When CuF₂ (space group Pnnm, No. 58) (start: r²SCAN) is calculated with spin-polarised G₀W₀@r2SCAN (with r2SCAN+U's spin-orbit coupling added), the Eg (r²SCAN+G₀W₀+SOC) is 2.76 eV, the conduction band edge spin splitting (r2SCAN+G0W0 with SOC) is 2.34 eV and the position of the lowest empty d state relative to the CBM from r²SCAN-based G₀W₀ with spin-orbit coupling is 0.00 eV. When Ni₃Mn₂Mo₃N₈ (space group Cm, No. 8) is calculated with DFT-r2SCAN, the largest local moment is 3.54 Bohr magnetons, the μ0M is 0.00 T, the Fermi-level spin polarization magnitude is 0.00 % and the energy gain of the FM state over the most stable alternative spin configuration is -110 meV per magnetic atom. When Sc₂Hf₂ZrSi₃ (space group Cmcm, No. 63) is calculated with DFT-r2SCAN, the ΔEf is -0.8 eV per atom. When NbXeF7 (space group P21/c) is calculated with r2SCAN+rVV10, the STH level depth is 3.25 eV and the self-trapping energy of the hole polaron is 1.12 eV.